First-principles data

[HSE06 on r²SCAN geometries] TiC (Fm-3m, cubic), Ti vacancy (V_Ti) diffusion, host-atom diffusion (remark: not checked against measurements; a lower path may be missing; a hybrid on so coarse a k-mesh is unreliable in a metal; activation energies built on it missed their lab check): migration barrier (in all three dimensions) = 5.19 eV
[PBEsol on r²SCAN geometries] Zr (P6_3/mmc, hexagonal), vacancy-assisted Y migration, on the Zr sublattice, in a pair with one Zr vacancy (remark: not checked against measurements): migration barrier (within the (001) plane) = 0.60 eV, upper bound on the migration barrier (in all three dimensions) = 0.65 eV, top of the highest hop in which the guest moves (above the lowest guest-vacancy pair) = 0.30 eV, solute-vacancy binding energy (positive if they attract) = 0.16 eV
[RPBE on r²SCAN geometries] TaB2 (P6/mmm), Hf migration by the vacancy mechanism, on Ta's site, paired with a vacancy of Ta (remark: not checked against measurements; activation energies built on it missed their lab check): migration barrier (within the (001) plane) = 6.18 eV, upper bound on the migration barrier (in all three dimensions) = 8.69 eV, top of the highest hop in which the guest moves (above the lowest guest-vacancy pair) = 6.18 eV
[DFT (PBEsol)] zinc-blende AlAs (F-43m, cubic), V_Al-mediated Hf_Al diffusion, path: the lowest for long-range travel, charge -2 (remark: not checked against measurements): migration barrier = 1.68 eV, migration volume (positive if pressure raises the barrier) = 2.9 Å³, slope of the migration barrier with tensile biaxial strain in the (001) plane (minimum over orientations) = -45 meV/%, slope of the migration barrier with tensile biaxial strain in the (001) plane (maximum over orientations) = 50 meV/%, slope of the migration barrier with tensile strain under uniaxial stress along [110] (minimum over orientations) = -32 meV/%, slope of the migration barrier with tensile strain under uniaxial stress along [110] (maximum over orientations) = 60 meV/%